ScPd5Te in P4/mmm | DFT-r2SCAN | Sc-3d N(EF) per eV per Sc atom 0.37 | Pd-4d N(EF) per eV per Pd atom 0.31 | Te-5s N(EF) per eV per Te atom 0.15 | Te-5p N(EF) per eV per Te atom 0.63
Ca2RhIr4B4 in Fmmm | DFT-r2SCAN | Ca-3d N(EF) per eV per Ca atom 0.17 | Rh-4d N(EF) per eV per Rh atom 0.35 | Ir-5d N(EF) per eV per Ir atom 0.40 | B-2p N(EF) per eV per B atom 0.33
CrRh6Al5 in Immm | DFT-r2SCAN | Cr-3d N(EF) per eV per Cr atom 1.19 | Rh-4d N(EF) per eV per Rh atom 0.37 | Al-3p N(EF) per eV per Al atom 0.081
Ca₂La₂RhPt₂ intermetallic in C2/m | DFT-r2SCAN | Ca-3d N(EF) per eV per Ca atom 0.32 | La-5d N(EF) per eV per La atom 0.88 | La-4f N(EF) per eV per La atom 0.066 | Rh-4d N(EF) per eV per Rh atom 0.19 | Pt-5d N(EF) per eV per Pt atom 0.12
Zr7Bi4 in C2/m | DFT-r2SCAN | Zr-4d N(EF) per eV per Zr atom 0.79 | Bi-6s N(EF) per eV per Bi atom 0.006 | Bi-6p N(EF) per eV per Bi atom 0.078
Hg₅STe₄ in R3m | r2SCAN+rVV10 | Hg-5d N(EF) per eV per Hg atom 0.004 | Te-5s N(EF) per eV per Te atom 0.00 | Te-5p N(EF) per eV per Te atom 0.050 | S-3p N(EF) per eV per S atom 0.006
Ba2InReO6 in Fm-3m | DFT-r2SCAN | Ba-5d N(EF) per eV per Ba atom 0.082 | In-5s N(EF) per eV per In atom 0.001 | In-5p N(EF) per eV per In atom 0.039 | Re-5d N(EF) per eV per Re atom 2.49 | O-2p N(EF) per eV per O atom 0.27
calcium nickel germanide Ca₂NiGe in R3m | r2SCAN+rVV10 | Ca-3d N(EF) per eV per Ca atom 0.35 | Ni-3d N(EF) per eV per Ni atom 0.55 | Ge-4s N(EF) per eV per Ge atom 0.024 | Ge-4p N(EF) per eV per Ge atom 0.64
NiRuGaAl intermetallic in F-43m | DFT-r2SCAN | Ni-3d N(EF) per eV per Ni atom 0.55 | Ru-4d N(EF) per eV per Ru atom 0.70 | Ga-4s N(EF) per eV per Ga atom 0.013 | Ga-4p N(EF) per eV per Ga atom 0.16 | Al-3p N(EF) per eV per Al atom 0.14
ZrFeAl₂ intermetallic in P2₁/m | DFT-r2SCAN | Zr-4d N(EF) per eV per Zr atom 0.42 | Fe-3d N(EF) per eV per Fe atom 0.61 | Al-3p N(EF) per eV per Al atom 0.10
RhPd₂PtGa₂ intermetallic in Pmc2₁ | DFT-r2SCAN | Rh-4d N(EF) per eV per Rh atom 0.72 | Pd-4d N(EF) per eV per Pd atom 0.27 | Pt-5d N(EF) per eV per Pt atom 0.27 | Ga-4s N(EF) per eV per Ga atom 0.060 | Ga-4p N(EF) per eV per Ga atom 0.22
hafnium ruthenium nitride Hf₃RuN in Cmcm | DFT-r2SCAN | Hf-5d N(EF) per eV per Hf atom 0.95 | Ru-4d N(EF) per eV per Ru atom 0.61 | N-2p N(EF) per eV per N atom 0.077
CSbScY₂ in P4/mmm | DFT-r2SCAN | Y-4d N(EF) per eV per Y atom 0.79 | Sc-3d N(EF) per eV per Sc atom 1.18 | C-2p N(EF) per eV per C atom 0.12 | Sb-5s N(EF) per eV per Sb atom 0.022 | Sb-5p N(EF) per eV per Sb atom 0.094
magnesium zirconium tantalum nitride Mg₂Zr₃TaN₆ in C2/m | DFT-r2SCAN | Zr-4d N(EF) per eV per Zr atom 0.56 | Ta-5d N(EF) per eV per Ta atom 0.77 | N-2p N(EF) per eV per N atom 0.12
titanium chromium boride TiCrB in C2/m | DFT-r2SCAN | Ti-3d N(EF) per eV per Ti atom 0.71 | Cr-3d N(EF) per eV per Cr atom 0.72 | B-2p N(EF) per eV per B atom 0.13
As₄Ni₃PdTiZr₂ in Pm | DFT-r2SCAN | Zr-4d N(EF) per eV per Zr atom 0.20 | Ti-3d N(EF) per eV per Ti atom 0.33 | Ni-3d N(EF) per eV per Ni atom 0.16 | Pd-4d N(EF) per eV per Pd atom 0.062 | As-4s N(EF) per eV per As atom 0.004 | As-4p N(EF) per eV per As atom 0.065
titanium cobalt palladium arsenide Ti₃Co₂Pd₂As₄ in Pm | DFT-r2SCAN | Ti-3d N(EF) per eV per Ti atom 0.88 | Co-3d N(EF) per eV per Co atom 1.10 | Pd-4d N(EF) per eV per Pd atom 0.19 | As-4s N(EF) per eV per As atom 0.011 | As-4p N(EF) per eV per As atom 0.17
Ni₆In₂AlSn₃ intermetallic in Pmm2 | DFT-r2SCAN | Ni-3d N(EF) per eV per Ni atom 0.65 | In-5s N(EF) per eV per In atom 0.029 | In-5p N(EF) per eV per In atom 0.29 | Al-3p N(EF) per eV per Al atom 0.25 | Sn-5s N(EF) per eV per Sn atom 0.039 | Sn-5p N(EF) per eV per Sn atom 0.29
AsGePd₃ in Pmc2₁ | DFT-r2SCAN | Pd-4d N(EF) per eV per Pd atom 0.23 | Ge-4s N(EF) per eV per Ge atom 0.069 | Ge-4p N(EF) per eV per Ge atom 0.33 | As-4s N(EF) per eV per As atom 0.044 | As-4p N(EF) per eV per As atom 0.54
praseodymium cobalt boride Pr₅Co₁₉B₆ in P6/mmm | DFT-r2SCAN | Pr-5d N(EF) per eV per Pr atom 0.29 | Co-3d N(EF) per eV per Co atom 0.63 | B-2p N(EF) per eV per B atom 0.16
Y3Sn5Bi2 in Cmmm | r2SCAN+rVV10 | Y-4d N(EF) per eV per Y atom 0.49 | Sn-5s N(EF) per eV per Sn atom 0.044 | Sn-5p N(EF) per eV per Sn atom 0.31 | Bi-6s N(EF) per eV per Bi atom 0.066 | Bi-6p N(EF) per eV per Bi atom 0.31
barium iron sulfide Ba₃FeS₅ in Pnma | r2SCAN+rVV10 | Ba-5d N(EF) per eV per Ba atom 0.036 | Fe-3d N(EF) per eV per Fe atom 0.31 | S-3p N(EF) per eV per S atom 0.33
Hf3Te4S2 in P3m1 | r2SCAN+rVV10 | Hf-5d N(EF) per eV per Hf atom 0.22 | Te-5s N(EF) per eV per Te atom 0.003 | Te-5p N(EF) per eV per Te atom 0.071 | S-3p N(EF) per eV per S atom 0.015
MoMn₃Ni₁₂ intermetallic in P4/mmm | DFT-r2SCAN | Mo-4d N(EF) per eV per Mo atom 0.95 | Mn-3d N(EF) per eV per Mn atom 0.16 | Ni-3d N(EF) per eV per Ni atom 0.48